First-principles data

Q: What does a dielectric-dependent hybrid + SOC give for the SrTiO3/Ca0.5Pb0.5Sn0.5Ti0.5O3 heterojunction grown on Ca0.5Pb0.5Sn0.5Ti0.5O3(001) (remark: this method failed a lab check: barrier for electrons)?
A: The band offset CBM(Ca0.5Pb0.5Sn0.5Ti0.5O3) − CBM(SrTiO3) is 0.857 eV.